DFT results

hexagonal NbFeSe<sub>4</sub> in P-6m2, biaxially strained by +1.2% in the (0001) plane by rev-vdW-DF2 -> lattice parameter a 3.432 Å, length of lattice vector c 12.15 Å, calculated density 6.225 g cm⁻³, nearest-neighbor distance averaged over all atoms 2.519 Å, minimum first-shell coordination distance d<sub>min</sub> of Fe 2.436 Å, longest Fe–X distance (X = first-shell neighbor) 2.436 Å
Fe3ZnC in Pm-3m by DFT-PBEsol -> D(E) averaged from about 0.2 eV below to about 0.2 eV above E<sub>F</sub> 0.691 states/eV per atom, spin polarization near the Fermi level -70.72 %, maximum local spin moment 1.417 Bohr magnetons, direction-averaged Drude plasma frequency 2.719 eV, direction-averaged resistivity scaling figure of merit (ρ<sub>0λ</sub>) 14.21 10⁻¹⁶ Ω m²
cubic SnNiCuAg in F-43m by DFT-PBE -> volume 15.6 A^3/atom
SnS<sub>2</sub> (tin(IV) sulfide), ultrathin sheet, lattice fixed to that of PtS<sub>2</sub> by DFT-PBE -> nearest-neighbor distance averaged over all atoms 2.563 Å, height difference Δz between the highest and lowest atoms 3.044 Å, ⟨d<sub>NN</sub>⟩ (Sn site, 6-fold coordination) 2.563 Å
monoclinic Cu<sub>3</sub>Ni<sub>2</sub> in C2/m, biaxially strained by -2% in the (001) plane by DFT-PBE -> lattice parameter a 7.807 Å, unit cell dimension b 3.523 Å, length of lattice vector c 5.605 Å, calculated density 9.057 g cm⁻³, nearest-neighbor distance averaged over all atoms 2.475 Å, minimum first-shell coordination distance d<sub>min</sub> of Cu 2.481 Å
trigonal PbSi<sub>2</sub>Ge<sub>3</sub> in P3m1, biaxially strained by +2.25% in the (0001) plane by MACE-MPA-0 (machine-learned potential) -> volume 25.5 A^3/atom
WMo in I41/amd by WC (remark: doubtful: it includes the strain energy of another functional's geometry) -> relative energy vs. Cmmm ordering -0.029 meV per atom
Zr5Al2C3 in R-3m, -0.5% biaxial strain in the (0001) plane by DFT-r2SCAN -> D(E) averaged from about 0.2 eV below to about 0.2 eV above E<sub>F</sub> 0.249 states/eV per atom